Computed values

Formula  Space group  Functional  Result
SnInPt  F-43m  r²SCAN  ρ 10.70 g/cc; energy relative to competing phases -8 meV per atom; cohesion energy 4.32 eV/atom; N(E_F) 0.30 per eV per atom
Cr8Y7SrTe8O48  P-1  r2SCAN+U  ρ 5.42 g/cc; energy relative to competing phases 12 meV per atom; N(E_F) 0.22 per eV per atom
KSbCl4  P2/c  vdW-DF3-opt2  ρ 2.87 g/cc; energy relative to competing phases 15 meV per atom
SnIn2ZnO6  R3  r2SCAN+rVV10  ρ 7.09 g/cc; energy relative to competing phases 33 meV per atom; cohesion energy 4.59 eV/atom